DFT results

Ru3Al2Si3 in #2 | r²SCAN | energy offset between the first and second valence bands 0.87 eV
La2Ga4O9 in Pbam | r²SCAN | energy offset between the first and second valence bands 0.00 eV
Rb2Y2TeSe3 in #156 | r²SCAN+rVV10 | energy offset between the first and second valence bands 0.00 eV
Li3SbO4 in #13 | r²SCAN | energy offset between the first and second valence bands 0.00 eV
C14H13N3O4S2 in P-1 | r²SCAN+rVV10 | energy offset between the first and second valence bands 0.03 eV
Cs2Cu2ZrSe4 in #21 | r²SCAN+rVV10 | energy offset between the first and second valence bands 0.01 eV
PmYNb2O8 in #82 | r²SCAN | energy offset between the first and second valence bands 0.00 eV
LiBi3O4At2 in Amm2 | r²SCAN | energy offset between the first and second valence bands 0.17 eV